Simulation summary

We ran r2SCAN+rVV10 on a C atom (in C8H25HfN4; bonded to 3 H and N; C-N 1.48 Å; one of 2 alike) of reacted Hf(NMe2)4 (turned into C8H25HfN4 (with H from the slab, on O)) on (0001)-oriented β-Si<sub>3</sub>N<sub>4</sub> with surface concentrations of 6.0 × 10¹⁴ OH/cm² and 6.0 × 10¹⁴ NH/cm² (adsorbed at a surface density of 0.67 × 10¹⁴ per cm²) (remark: the surface is metastable, as it has a lower form; other products may be lower) and found that its d_C-H is 1.09 Å and its vertical offset Δz from the highest non-H atom of the pre-adsorption surface is 2.4 Å.
When a C atom (in C16H41HfN4; bonded to 2 H, N and C; one of 8 alike) of reacted Hf(NEt2)4 (turned into C16H41HfN4 (with H from the slab, on O)) on silanol-terminated SiO<sub>2</sub> (α-cristobalite, (101) face) with 4.9 single ≡Si–OH sites per nm² (adsorbed at a surface density of 0.61 × 10¹⁴ per cm²) is calculated with r2SCAN+rVV10 (remark: other products may be lower), the d_C-H is 1.10 Å, the d_C-N is 1.45 Å, the r(C-C) is 1.52 Å and the vertical offset Δz from the highest non-H atom of the pre-adsorption surface is 1.9 Å.
When a C atom (bonded to 3 H and C; one of 2 alike) of intact adsorbed AlMe2(OiPr) on amorphous HfO2 with 6.7 OH per nm² (coverage 0.84 per nm²) is calculated with r2SCAN+rVV10 (remark: one small patch, and a learned potential made the glass), the d_C-H is 1.09 Å, the r(C-C) is 1.52 Å and the vertical offset Δz from the highest non-H atom of the pre-adsorption surface is -0.5 Å.
When a C atom (in CHO2; bonded to H and 2 O) of reacted HCOOH (split into CHO2 (on Al) and H (on O)) on clean α-Al<sub>2</sub>O<sub>3</sub>(0001) (adsorbed at a surface density of 0.73 × 10¹⁴ per cm²) is calculated with r2SCAN+rVV10 (remark: other products may be lower), the d_C-H is 1.10 Å, the minimum C–O bond length is 1.23 Å, the length of the longest carbon–oxygen bond is 1.29 Å and the vertical offset Δz from the highest non-H atom of the pre-adsorption surface is 2.8 Å.
We ran r2SCAN+rVV10 on a C atom (bonded to H and 2 C, and to 2 Mo of the surface; one of 2 alike) of intact adsorbed Mo(C6H6)2 on bare Mo(110) (coverage 0.89 per nm²) (remark: partly dissociated, with a bond stretched by over 18%; at best metastable, as a reacted form is lower) and found that its d_C-H is 1.13 Å, its shortest C–C bond length is 1.48 Å, its largest bond length d(C–C) is 1.50 Å, its shortest C(adsorbate)–Mo(surface) bond length is 2.14 Å, its length of the longest bond from carbon to surface molybdenum is 2.52 Å and its vertical offset Δz from the highest non-H atom of the pre-adsorption surface is 1.9 Å.
When a C atom (in C6H5S; bonded to H and 2 C, and to Ru of the surface; C-C 1.44 to 1.45 Å, C-surface Ru 2.20 Å; one of 3 alike) of reacted PhSH (split into C6H5S (on O and Ru) and H (on Ru)) on (2×2)-O/Ru(0001) (0.25 ML, hcp hollow) (adsorbed at a surface density of 0.99 × 10¹⁴ per cm²) is calculated with r2SCAN+rVV10 (remark: other products may be lower), the d_C-H is 1.08 Å and the vertical offset Δz from the highest non-H atom of the pre-adsorption surface is 1.1 Å.
When a C atom (in C5H9N2, which has no bond to the surface; bonded to H and 2 N) of reacted 1,3-dimethylimidazol-2-ylidene (turned into C5H9N2 (with H from the slab, with no bond to the surface)) on (OH + H)/Si(100)-(2×1) (one pair per dimer, all OH on one side of the row) (adsorbed at a surface density of 0.85 × 10¹⁴ per cm²) is calculated with r2SCAN+rVV10 (remark: other products may be lower), the d_C-H is 1.12 Å, the minimum C–N bond length is 1.33 Å, the length of the longest carbon–nitrogen bond is 1.34 Å and the vertical offset Δz from the highest non-H atom of the pre-adsorption surface is 1.6 Å.
We ran r2SCAN+rVV10 on a C atom (bonded to 2 H, C and Zn) of intact adsorbed ZnEt2 on clean amorphous InGaZnO<sub>4</sub> surface (adsorbed at a surface density of 0.86 × 10¹⁴ per cm²) (remark: one small patch, and a learned potential made the glass; at best metastable, as a reacted form is lower) and found that its d_C-H is 1.09 Å, its r(C-C) is 1.53 Å, its d_C-Zn is 1.95 Å and its vertical offset Δz from the highest non-H atom of the pre-adsorption surface is 1.0 Å.
When a C atom (bonded to 2 H, C and Al; one of 3 alike) of gaseous triethylaluminium (AlEt3) (gas phase, single molecule) is calculated with r2SCAN+rVV10, the d_C-H is 1.10 Å, the r(C-C) is 1.53 Å and the d_C-Al is 1.96 Å.
When a C atom (bonded to 3 H and N; one of 2 alike) of intact adsorbed SiMe3(NMe2) on clean Si-Co-Si trilayer-terminated CoSi<sub>2</sub>(111) (adsorbed at a surface density of 0.91 × 10¹⁴ per cm²) is calculated with r2SCAN+rVV10, the d_C-H is 1.09 Å, the d_C-N is 1.49 Å and the vertical offset Δz from the highest non-H atom of the pre-adsorption surface is 2.6 Å.
We ran r2SCAN+rVV10 on a C atom (in C3H9Si; bonded to 3 H and Si; C-Si 1.86 Å; one of 2 alike) of the adsorbed product of the step SiMe3(NMe2) → SiMe3* + NMe2* on pristine GaN (10-10) facet (adsorbed at a surface density of 1.01 × 10¹⁴ per cm²) (remark: the product may have lower forms) and found that its d_C-H is 1.09 Å and its vertical offset Δz from the highest non-H atom of the pre-adsorption surface is 2.9 Å.
We ran r2SCAN+rVV10 on a C atom (in C2H6In; bonded to 3 H and In; one of 2 alike) of the adsorbed product of the step O-H* + InMe3 → O-InMe2* + CH4 on hydroxyl-terminated wurtzite ZnO(0001) with bridging OH at a surface density of 5.6 nm⁻² (adsorbed at a surface density of 0.92 × 10¹⁴ per cm²) (remark: the slab has an unscreened polarization field; the product may have lower forms) and found that its d_C-H is 1.09 Å, its d_C-In is 2.16 Å and its vertical offset Δz from the highest non-H atom of the pre-adsorption surface is 2.6 Å.
When the C–H complex (C<sub>O</sub>–H<sub>i</sub>) in β-Ga<sub>2</sub>O<sub>3</sub> (C2/m) (charge +3, at a 3-fold site of O, C1 but nearly Cs symmetry) is calculated with RPBE at r2SCAN's lattice, the length of the defect's C-H bond is 1.094 Å.
When a C atom (bonded to 2 H and C, and to Ti of the surface; one of 2 alike) of intact adsorbed C2H4 on pristine TiN (100) facet (adsorbed at a surface density of 0.86 × 10¹⁴ per cm²) is calculated with r2SCAN+rVV10, the d_C-H is 1.08 Å, the r(C-C) is 1.34 Å, the carbon–titanium bond distance to the surface is 2.70 Å and the vertical offset Δz from the highest non-H atom of the pre-adsorption surface is 2.5 Å.
When a C atom (bonded to H and 2 N) of gaseous N,N'-diisopropylformamidine (HiPr-fmd) (gas phase, single molecule) is calculated with r2SCAN+rVV10, the d_C-H is 1.10 Å, the minimum C–N bond length is 1.27 Å and the length of the longest carbon–nitrogen bond is 1.36 Å.
We ran r2SCAN+rVV10 on a C atom (bonded to 2 H, O and C) of intact adsorbed EtOH on bare InP(110) (coverage 0.68 per nm²) and found that its d_C-H is 1.09 Å, its d_C-O is 1.45 Å, its r(C-C) is 1.50 Å and its vertical offset Δz from the highest non-H atom of the pre-adsorption surface is 2.4 Å.